DFT (r2SCAN) gives orthorhombic HfPt2Ga2 in Pmmn a formation energy per atom of -0.8 eV/atom. DFT (r2SCAN) predicts that monoclinic SrAg2GeSe2S2 in C2 has a distance to the convex hull of 7 meV atom⁻¹, an E_coh of 3.63 eV/atom and a ρ of 5.13 g/cm³. r2SCAN+U gives MgFeAlO4 in P4122 a Curie–Weiss θ of -108 K. DFT (r2SCAN) predicts that Gd-155 Moessbauer spectrometry of orthorhombic GdIn in Pmmm has a Gd Mössbauer isomer shift with respect to a source in SmPd3 of 0.39 mm/s, a Gd quadrupole coupling constant of 0.44 mm/s, an electric field gradient V_zz at Gd of 1.00 ×10²¹ V/m² and an EFG asymmetry parameter η at the Gd site of 0.96. DFT (r2SCAN) predicts that monoclinic La2RhZnIn in P21/m has an ω_p of 2.76 eV, a v_F,rms of 4.07 ×10⁵ m/s, a λ × ρ_0 of 27.9 ×10⁻¹⁶ Ω m², a lowest plasma frequency ω_p of 2.37 eV, a Drude plasma energy (maximum over directions) of 3.24 eV and a resistivity scaling figure of merit ρλ for the best axis of 21.5 ×10⁻¹⁶ Ω m². DFT (r2SCAN) gives orthorhombic ScCo2SiC in Cmcm a nearest-neighbour bond length d(Co–C) of 1.72 Å, a nearest-neighbour bond length d(Co–Si) of 2.27 Å and a nearest-neighbour bond length d(Sc–C) of 2.45 Å. DFT (r2SCAN) predicts that orthorhombic LaIn in Pmma has an ε″ (interband, 0.5 eV) of 60, an ε″ (interband, 0.75 eV) of 52, an ε″ (interband, 1 eV) of 46, an ε″ (interband, 1.25 eV) of 36, an ε″ (interband, 1.5 eV) of 29 and an ε″ (interband, 2 eV) of 24. DFT (r2SCAN) gives orthorhombic Li2SbAsS4 in Imma an effective mass of holes in the c direction of 0.75 m0, a hole effective mass along b of 1.1 m0 and a hole effective mass along a of 1.6 m0. hybrid DFT (HSE06) gives Cs2AmO4 in I4/mmm a calculated E_g of 1.7 eV. DFT (r2SCAN) predicts that tetragonal Nb2CoRh in P4/mmm has a formation energy per atom of -0.2 eV/atom. DFT (r2SCAN) predicts that AuSc4Se2S in P2/m has a per-atom electron population of the occupied Au(5d) states of 9.5, a barycentre of the filled part of the Au 5d band referenced to the Fermi energy of -5.50 eV, a per-atom electron population of the occupied Sc(3d) states of 1.9, a barycentre of the filled part of the Sc 3d band referenced to the Fermi energy of -2.79 eV, a per-atom electron population of the occupied Se(4p) states of 4.8 and a barycentre of the filled part of the Se 4p band referenced to the Fermi energy of -4.79 eV. r2SCAN+rVV10 gives trigonal CrTeS in P3m1 a saturation magnetization of 0.45 T and a DOS spin polarization at E_F of 43 %.